Calculated properties

We ran DFT-r2SCAN on the (111̄) surface plane of yttrium zirconium oxide (YZrO₃) in No. 5 (remark: may be polar) and found that its surface energy σ is 1.17 J m-2.

We ran r²SCAN+rVV10 on the (101̄7) surface plane of ordered Na₂SnSbI₀.₅Br₀.₅ in No. 160 (remark: may be polar) and found that its surface energy σ is 0.46 J m-2.

When the (10-1) surface of MgIn4Se7 in P21 is calculated with DFT-r2SCAN, the surface energy σ is 0.42 J m-2.

When the (011) surface of MgRhIn in Fdd2 is calculated with DFT-r2SCAN, the surface energy σ is 1.03 J m-2.

When the (130) surface of CsGaOF2 in Pbcm is calculated with DFT-r2SCAN, the surface energy σ is 0.24 J m-2.

When the (102̄) surface plane of In-Bi compound In₄Bi₃ in No. 11 is calculated with r²SCAN+rVV10, the surface energy σ is 0.52 J m-2.

When the (103) surface of NdZn2Ge2 in I4/mmm is calculated with DFT-r2SCAN, the surface energy σ is 0.59 J m-2.

When the (321) surface plane of ordered In₀.₂Ga₀.₄Al₀.₄Sb in No. 5 is calculated with r²SCAN+rVV10, the surface energy σ is 0.69 J m-2.

When the (101̄) surface plane of rubidium manganese indium oxide (Rb₆MnInO₆) in No. 4 is calculated with DFT-r2SCAN (remark: perhaps lowered by a distortion), the surface energy σ is 0.34 J m-2.

When the (211) surface of beta-Ta in P42/mnm is calculated with DFT-r2SCAN, the surface energy σ is 2.89 J m-2. As measured, Ta (Im-3m) has a mean surface energy of 2.5 J/m² (solid-vapor, at the melting point).

We ran DFT-r2SCAN on the (110) surface plane of Pt-Cu compound PtCu₃ in No. 221 and found that its surface energy σ is 1.88 J m-2.

We ran DFT-r2SCAN on the (102) surface of AgZnBeAlSe4 in I-4 and found that its surface energy σ is 0.43 J m-2.

We ran DFT-r2SCAN on the (202̄3) surface plane of NiAs-type MgS in No. 194 and found that its surface energy σ is 0.80 J m-2.

We ran DFT-r2SCAN on the (111) surface of Mg11Cu2Sb8 in P-1 and found that its surface energy σ is 0.43 J m-2.

When the (011̄1) surface plane of silver scandium selenide (AgScSe₂) in No. 156 is calculated with DFT-r2SCAN, the surface energy σ is 0.37 J m-2.

When the (11-3) surface of CsHgF4 in C2/c is calculated with r²SCAN+rVV10, the surface energy σ is 0.31 J m-2.